Calculated properties

| Compound | Symmetry | Functional | Result |
|---|---|---|---|
| Zr5Fe4Ag | P4/mmm | r²SCAN | 4d-projected local density of states at the Fermi level per eV per zirconium atom 0.48; 3d-projected local density of states at the Fermi level per eV per iron atom 0.45; 4d-projected local density of states at the Fermi level per eV per silver atom 0.053 |
| Y<sub>4</sub>Cu<sub>7</sub>O<sub>16</sub> | P-1 | r²SCAN | elastic stiffness constant C<sub>45</sub> -6.7 GPa; elastic stiffness constant C<sub>46</sub> -8.9 GPa; elastic stiffness constant C<sub>56</sub> -14.8 GPa |
| KUNb<sub>6</sub>Cl<sub>18</sub> | R3 | r2SCAN+U | E<sub>f</sub> -1.72 eV per atom |
| La2NCl2F | Ibam | r²SCAN | density of states effective mass for electrons 0.75 m_e; conduction-band effective DOS at 300 K 1.6e+19 cm⁻³; energy offset of the second conduction band from the first 0.89 eV; effective hole mass 2.7 m_e; density of states effective mass of holes 7.1 m_e; effective density of states for holes at T = 300 K 4.7e+20 cm⁻³ |
| Sr<sub>3</sub>Mn<sub>2</sub>O<sub>5</sub>Cl<sub>2</sub> | I4/mmm | r2SCAN+U | minimum manganese–oxygen bond distance d<sub>min</sub> 1.92 angstrom; minimum strontium–oxygen bond distance d<sub>min</sub> 2.53 angstrom; minimum manganese–chlorine bond distance d<sub>min</sub> 2.93 angstrom |
| Ni<sub>3</sub>Pt<sub>2</sub> | Pm | r²SCAN | ρλ figure of merit along the worst transport axis 14.8 ×10⁻¹⁶ Ω m²; degree of spin polarization of the current 46 % |
| CsLiSrBr<sub>4</sub> | P2<sub>1</sub>/m | r2SCAN+rVV10 | minimum lithium–bromine bond distance d<sub>min</sub> 2.44 angstrom; minimum strontium–bromine bond distance d<sub>min</sub> 3.03 angstrom; minimum cesium–bromine bond distance d<sub>min</sub> 3.46 angstrom |
| CaCuZn<sub>3</sub> | Cmcm | r²SCAN | Re ε<sub>r</sub> at 633 nm wavelength -21; imaginary permittivity ε″ at 633 nm 12 |